Computed values

rev-vdW-DF2 gives the step in which adsorbed CCHCHO and adsorbed O react to give adsorbed CCHCO and adsorbed OH on Ru(0001) a d_TS(C-H), breaking bond of 1.47 angstrom, a H-O bond length in the transition state (forming bond) of 1.30 angstrom, a magnitude of the TS imaginary frequency with the slab atoms held fixed of 1492 cm-1, a net Bader charge of the adsorbate at the transition state of -1.64 e and a ZPE correction to the forward barrier of -0.18 eV.
rev-vdW-DF2 predicts that CH3CH2CH2(a) → CH3CH2CH(a) + H(a) on the Mo(321) facet has a d_TS(C-H), breaking bond of 1.52 angstrom, a magnitude of the TS imaginary frequency with the slab atoms held fixed of 951 cm-1, a net Bader charge of the adsorbate at the transition state of -0.80 e and a ZPE correction to the forward barrier of -0.17 eV.
rev-vdW-DF2 predicts that the reaction Rh(acac)3* → Rh(CH3C(O)CHC(CH2)O)(acac)2* + H* on Rh(111) precovered with 7.6 H per nm² (1.57 nm² cell, acac: acetylacetonate) has a d_TS(C-H), breaking bond of 1.50 angstrom, a magnitude of the TS imaginary frequency with the slab atoms held fixed of 884 cm-1, a net Bader charge of the adsorbate at the transition state of -0.66 e and a ZPE correction to the forward barrier of -0.14 eV.
rev-vdW-DF2 predicts that cyclo[CCHCHCHCHCH]_ad + O_ad → cyclo[CCCHCHCHCH]_ad + OH_ad on the (211) surface of Ir has a d_TS(C-H), breaking bond of 1.45 angstrom, a H-O bond length in the transition state (forming bond) of 1.27 angstrom, a magnitude of the TS imaginary frequency with the slab atoms held fixed of 1621 cm-1, a net Bader charge of the adsorbate at the transition state of -0.91 e and a ZPE correction to the forward barrier of -0.18 eV.
rev-vdW-DF2 predicts that the reaction cyclo[CH2CH2CHCHCH2CHCHCH]* + O* → cyclo[CH2CHCHCH2CHCHCHCH]* + OH* on Cu(111) has a d_TS(C-H), breaking bond of 1.31 angstrom, a H-O bond length in the transition state (forming bond) of 1.27 angstrom, a magnitude of the TS imaginary frequency with the slab atoms held fixed of 1212 cm-1, a net Bader charge of the adsorbate at the transition state of -0.89 e and a ZPE correction to the forward barrier of -0.16 eV.
rev-vdW-DF2 gives the reaction CH2CHCHCH* → CHCHCHCH* + H* on Si-terminated tetragonal MoSi2(112) (remark: the surface itself rearranges) a d_TS(C-H), breaking bond of 1.77 angstrom, a magnitude of the TS imaginary frequency with the slab atoms held fixed of 459 cm-1, a net Bader charge of the adsorbate at the transition state of -2.32 e and a ZPE correction to the forward barrier of -0.15 eV.
rev-vdW-DF2 predicts that the dissociation of adsorbed CH3CHNCH3 into adsorbed CH3CNCH3 and H on the Al/Ni-terminated NiAl(110) surface has a d_TS(C-H), breaking bond of 1.58 angstrom, a magnitude of the TS imaginary frequency with the slab atoms held fixed of 752 cm-1, a net Bader charge of the adsorbate at the transition state of -1.01 e and a ZPE correction to the forward barrier of -0.14 eV.